DFT results

Q: What does HSE06 give for NbW3 [Immm] (at 4 GPa)?
A: The volume is 16 Å³ per atom.